First-principles data

HSE06 ΔSCF on r2SCAN geometries run on α-Al2O3 [R-3c], Ga on Al's site next to Si on Al's site, charge -1, atom: Ga with 6 O at 2.10 to 2.58 Å, part of the defect (remark: such values missed their lab check, which had only other elements) finished: Ga 2p core-level binding energy shift relative to substitutional Ga on the Al site in charge state 0 = -2.64 eV
r2SCAN ΔSCF on HSE06 geometries run on coherently strained Al0.25Ga0.75N on GaN(0001), Ga atom (bonded to 3 N at 1.95 to 2.00 Å; 1.9 Å from the defect's centre; 4.1 Å into the GaN from the interface at the N face (000-1) of GaN) at an N vacancy (charge 0; spin moment 1 μB; 3.6 Å into the GaN from the interface at the N face (000-1) of GaN) in a stack (remark: atoms' shifts narrowly missed their lab check; one small model of the interface; the alloy is an ordered stand-in; the mean of any spin-split line; includes a move of the unpaired electrons, which photoemission may not show) finished: Ga 2p core-level shift (CLS) referenced to the same atom in the defect-free cell = -0.23 eV